DFT results

crystal  case  method  remark  +2/+1 transition energy with respect to the valence-band top of monoclinic ZrO$_2$ [eV]  +1/0 transition energy with respect to the valence-band top of monoclinic ZrO$_2$ [eV]  0/-1 transition energy with respect to the valence-band top of monoclinic ZrO$_2$ [eV]  -1/-2 transition energy with respect to the valence-band top of monoclinic ZrO$_2$ [eV]
O vacancy near the monoclinic-ZrO$_2$(001)/amorphous-SiO$_2$ interface  interface 2, 5.9 Å deep in monoclinic ZrO$_2$, 3 bonds to Zr  TASK  one site in one model; the same calculation in HSE06 missed its lab check  3.44  3.86  4.71  4.87